orthorhombic PrAu2Al (Pnma) by r2SCAN → average volume per atom 21.8 Å^3/atom
orthorhombic ZnV3O8 (Iba2) by r²SCAN+U → calculated energy gap 1.59 eV